{"compound": "ZnTe (F-43m) with a substitutional gallium concentration of 1.1×10²¹ cm⁻³ (6.25% of the zinc sublattice)", "system": "ordered neutral dopants, r2SCAN+rVV10 lattice parameters of the pristine host, spin-orbit coupling neglected", "method": "TASK on r2SCAN geometries", "remark": "not checked against measurements; one dopant per cell can't show mixed charge states", "number of free carriers per dopant in the host's bands": 0.00}
{"compound": "GaSb (F-43m) at a substitutional In doping level of 5.5×10²⁰ cm⁻³ (Ga-site dopant fraction x = 3.12%)", "system": "ordered neutral dopants, r2SCAN+rVV10 lattice parameters of the pristine host, spin-orbit coupling neglected", "method": "TASK on r2SCAN geometries", "remark": "not checked against measurements", "number of free carriers per dopant in the host's bands": 0.00}
{"compound": "AlP (F-43m) at a substitutional Ge doping level of 3.8×10²⁰ cm⁻³ (P-site dopant fraction x = 1.56%)", "system": "ordered doping, neutral 3m-symmetry centers, lattice parameters constrained to undoped r2SCAN values, excluding spin-orbit coupling", "method": "LAK on r2SCAN geometries", "remark": "not checked against measurements; another form is close in energy, and other methods may prefer it; one dopant per cell can't show mixed charge states", "number of free carriers per dopant in the host's bands": 0.00}
{"compound": "bromine-doped 2H-MoTe2 (P63/mmc) at a doping level of 5.4×10²⁰ atoms/cm³ (2.08% Te-site substitution)", "system": "bulk layered crystal, periodic neutral dopants, undoped r2SCAN+rVV10 lattice, site symmetry m, no SOC", "method": "TASK on r2SCAN+rVV10 geometries", "remark": "not checked against measurements; another form is close in energy, and other methods may prefer it; one dopant per cell can't show mixed charge states", "number of free carriers per dopant in the host's bands": 0.00}
{"compound": "AlN:C (P63mc, [C] = 1.3×10²¹ cm⁻³, 2.78% of Al sites)", "system": "supercell with periodic neutral dopants, lattice constants from r2SCAN for the undoped host, m site, no spin-orbit", "method": "HSE06 on r2SCAN geometries", "remark": "not checked against measurements; one dopant per cell can't show mixed charge states", "number of free carriers per dopant in the host's bands": 0.00}
{"compound": "P63mc 4H-SiC with 1.56% substitution of Si by Zn (7.6×10²⁰ cm⁻³)", "system": "ordered array of neutral impurities on hexagonal (h) sites, 4 nearest-neighbor C, pure host's r2SCAN lattice, local symmetry 3m, spin-orbit coupling neglected", "method": "LAK on r2SCAN geometries", "remark": "not checked against measurements; another form is close in energy, and other methods may prefer it; one dopant per cell can't show mixed charge states", "number of free carriers per dopant in the host's bands": 0.00}
{"compound": "2H-MoTe2 (P63/mmc) with O on 6.25% of the Te sites (1.6×10²¹ cm⁻³)", "system": "bulk layered crystal, periodic array of neutral dopants, at the undoped r2SCAN+rVV10 lattice, no spin-orbit coupling", "method": "HSE06 on r2SCAN+rVV10 geometries", "remark": "not checked against measurements", "number of free carriers per dopant in the host's bands": 0.00, "computed band gap of the undoped host [eV]": 1.180}
{"compound": "thallium-doped diamond (Fd-3m, 1.56% of C sites substituted, 2.8×10²¹ cm⁻³)", "system": "non-SOC calculation, ordered array of neutral impurities, host at its undoped r2SCAN lattice constants", "method": "LAK on r2SCAN geometries", "remark": "not checked against measurements; one dopant per cell can't show mixed charge states", "number of free carriers per dopant in the host's bands": 0.00}
{"compound": "germanium-doped 2H-MoTe2 (P63/mmc) at a doping level of 5.4×10²⁰ atoms/cm³ (2.08% Te-site substitution)", "system": "bulk layered compound, periodic impurities in the neutral charge state, lattice vectors from r2SCAN+rVV10 before doping, SOC off", "method": "r2SCAN on r2SCAN+rVV10 geometries", "remark": "not checked against measurements; one dopant per cell can't show mixed charge states", "number of free carriers per dopant in the host's bands": 0.00}